| Compound | Space group | System | Functional | Remark | Result |
|---|---|---|---|---|---|
| wurtzite AlN | - | H–Ca complex (H_i–Ca_Al), charge +1, spin 1/2, about C1 symmetry, nucleus: Ca with 5 N at 2.17 to 2.86 Å, part of the defect, 2.24 Å from the atom with the most spin | HSE06 hybrid DFT | - | calcium-43 NQCC -3.76 MHz; η_Q 0.29; site spin magnetisation (Voronoi-cell integration) 0.049 electrons; atomic s spin population ρ_s (PAW sphere) 0.009 electrons; p-projected spin magnetization within the atom's PAW sphere 0.011 electrons; d-orbital spin population in the atom's PAW sphere 0.033 electrons |
| dissociation of adsorbed SiH2I2 into adsorbed SiHI2 and H on I-covered, Si-terminated tetragonal WSi2(112) (5.6 I nm⁻²) | - | supercell area of 1.24 nm² | harmonic transition-state theory on optB88-vdW//rev-vdW-DF2 | the same calculation in rev-vdW-DF2 missed its lab check on clean surfaces' barriers; the layer has a lower arrangement that the search missed; the barrier may be too high, as the path starts above the reactants' lowest state; the surface itself rearranges; the layer rearranges into a higher form than its reference, and a lower one may exist; may include a further rebuilding of the surface; a lower path, on which other bonds change too, may exist | log₁₀ of the reaction probability per gas-surface collision at 300 °C, without blocking by the layer -20.1 |
| TiBr4 adsorbed on Al-terminated Al3Ti(110) precovered with 17.1 H per nm² | - | supercell area of 1.4 nm² | rev-vdW-DF2 | the search may have missed a lower arrangement of the layer | adsorption-induced work function change 0.66 eV; maximum harmonic vibrational wavenumber of the adsorbate 352 cm^-1 |
| loss of one H atom from adsorbed SiH4 to the Mo(110) surface, leaving SiH3* and H*, at a N(CH3)2 precoverage of 2.7 per nm² | - | supercell area of 1.12 nm² | rev-vdW-DF2 | this method missed its lab check on clean surfaces' barriers | reverse E_a relative to isolated adsorbed products 0.44 eV; transition-state energy relative to the gas-phase reactant -2.52 eV |
| single O atom inserted into amorphous Cu50Ta50 | - | in one cell, at the highest saddle of the easiest endless path, with nearby atoms Ta 1.98, Cu 2.02, Ta 2.06, Ta 2.18, Ta 2.46 Å away, without zero-point energy | RPBE on rescaled r2SCAN geometries | not checked against measurements; for H in metallic glasses such barriers are mostly above the measured ones; a learned potential made the glass | per-atom activation energy of the permeation coefficient with spin-triplet O2 gas as the reference -1.55 eV |
| Ru | P63/mmc, No. 194 | substitutional-interstitial Ta-O pair (Ta on the Ru site), supercell, N_sites = 96 | r2SCAN meta-GGA | - | distance between the tantalum and oxygen atoms in the most energetically favorable arrangement found 1.94 Å |
| single Ti atom on suspended pristine single-layer 1H-WSe2, 2% biaxial tension applied | - | transition state for permeation through the layer | r2SCAN+rVV10 | - | perpendicular distance from the mid-plane of the sheet 1.75 Å; QTAIM charge of Ti 1.38 e; m_Hirshfeld(Ti) 0.00 Bohr magnetons; net spin magnetization 0.0 Bohr magnetons; closest Ti–Se distance 2.33 Å; closest Ti–W distance 2.43 Å |
| AlCo | Pm-3m, No. 221 | random substitution of cobalt by aluminum, defect concentration 12% on the Co sublattice, 6.1 per 100 sites overall, FM starting configuration | DFT (PBEsol) | - | density 5.83 g/cm3; volume change relative to the perfect crystal with the same number of lattice sites (uncertainty at least 0.5 percentage points) 4.1 % |